An O atom (bonded to 4 Zn; 3.96 Å from the defect) at an O vacancy (charge 0; the missing O was bonded to 2 In and 2 Zn; nearest metals Zn at 1.6 Å, In at 1.9 Å, In at 2.4 Å, Zn at 2.6 Å and Ga at 3.3 Å) in amorphous In-Ga-Zn oxide (In:Ga:Zn = 1:1:2) was studied in LAK on r2SCAN geometries (remark: such values missed their lab check; a learned potential made the glass), where its ¹⁷O QCC (C_Q) equals -1.81 MHz.

A C atom (bonded to O and 2 C, and to Mo of the surface; one of 2 alike) of intact adsorbed 2,2,6,6-tetramethyl-3,5-heptanedione (enol) on bare (110)-oriented molybdenum surface (coverage 0.65 per nm²) was studied in r2SCAN ΔSCF on r2SCAN+rVV10 geometries (remark: not checked against measurements), where its core-level C 1s binding-energy shift (relative to C bonded to O and 2 C in gaseous Hthd, a mean over 2 such atoms, after adding the adsorbate-free surface's work function) equals -2.48 eV, its initial-state part of the C 1s shift (relative to C bonded to O and 2 C in gaseous Hthd, a mean over 2 such atoms, after adding the adsorbate-free surface's work function) equals 0.46 eV and its final-state (screening) part of the C 1s shift (relative to C bonded to O and 2 C in gaseous Hthd, a mean over 2 such atoms, after adding the adsorbate-free surface's work function) equals -2.94 eV.

Within r2SCAN+rVV10//rev-vdW-DF2, Al(CH<sub>3</sub>)<sub>2</sub>Cl* + CuCl* → Al(CH<sub>3</sub>)<sub>2</sub>Cl<sub>2</sub>* + Cu* over Al/Cu-terminated η2-CuAl(001), axes labelled so that b < c < a (remark: the same calculation in rev-vdW-DF2 missed its lab check) is found to have an activation energy relative to the separately adsorbed reactants of 1.03 eV.

Within r2SCAN on HSE06 geometries, interstitial Co in zinc-blende SiGe in F-43m (an ordered alloy, charge 0, spin 3/2, about Td symmetry, nucleus: Ge with 4 Si at 2.40 Å, 4.81 Å from the atom with the most spin, mean of 4 alike) (remark: the isotropic part lacks core polarization) is found to have an isotropic ⁷³Ge hyperfine constant of -2.86 MHz and an anisotropic ⁷³Ge hyperfine coupling constant b (A∥ = a + 2b) of -0.07 MHz.